With r2SCAN, we obtain for RbK2NpO5 (Immm, no. 71) a Rb 4p electron count per atom (filled states) of 6.0, an occupied Rb 4p band center relative to the valence band maximum of -9.66 eV, a K 3p electron count per atom (filled states) of 6.0, an occupied K 3p band center relative to the valence band maximum of -12.23 eV, a Np 6d electron count per atom (filled states) of 1.8 and an occupied Np 6d band center relative to the valence band maximum of -3.14 eV.